Computed values

compound	space group	case	theory	result
Os2N	P63/mmc	-	HSE06	mean density of states in a window of roughly ±0.2 eV centred on EF 0.566 states/eV per atom
scandium manganese silver carbide Sc2MnAgC	P4/mmm, no. 123	uniaxial [001] strain of +0.5%	HSE06	calculated band gap 0.00 eV
lutetium cobalt carbide LuCoC2	Amm2, no. 38	-	r²SCAN+SOC	mean density of states in a window of roughly ±0.2 eV centred on EF 0.359 states/eV per atom
Nb2TiMo intermetallic	Cmm2, no. 35	-	PBEsol	volume per atom 16.6 Å3/atom